GGA-PBEsol predicts that trigonal YAlAs2 (space group P3m1) has a min. optical phonon freq. at Γ (imag. as negative) of 34.09 cm⁻¹, an average high-frequency dielectric constant of 9.829 and an isotropically averaged refractive index n(λ → ∞) of 3.135.
r²SCAN predicts that tetragonal BaCdTe2 (space group I-4m2) has a Θ_D (elastic) of 164.3 K.
PET-MAD-S 1.6 (machine-learned potential) gives tetragonal BaLa2Ag (space group P4mm) a G_Hill of 12.27 GPa, a VRH Young's modulus of 31.49 GPa, a second-order elastic constant C11 of 45.86 GPa, a second-order elastic constant C12 of 16.20 GPa, a second-order elastic constant C13 of 17.17 GPa and a second-order elastic constant C33 of 29.29 GPa.
r2SCAN+SOC predicts that trigonal Ga2AlNAs2 (space group P3m1) has a formation energy per atom of -0.3 eV atom⁻¹.